Computed values

Calculations on Ba2ZnIn4Al3 intermetallic (space group #115) with r2SCAN yield a volume of 26.4 Å³/atom. Calculations on Sc3Ru2Cd intermetallic (space group #123) with r2SCAN yield a volume of 18.2 Å³/atom. With r2SCAN, we obtain for TbNiBC (space group P4/nmm) a volume of 12.1 Å³/atom. With r2SCAN, we obtain for Ta5Mo intermetallic (space group #12) a volume of 17.6 Å³/atom. Calculations on Ti2Co2Sn intermetallic (space group #65) with r2SCAN yield a volume of 15.5 Å³/atom. With r2SCAN, we obtain for YAuZnIn intermetallic (space group #216) a volume of 20.4 Å³/atom. With r2SCAN+U+rVV10, we obtain for Cu(AsF6)2 (space group #2) a volume of 11.7 Å³/atom. With r2SCAN+rVV10, we obtain for La2AlSiBr2 (space group P3m1) a volume of 28.6 Å³/atom.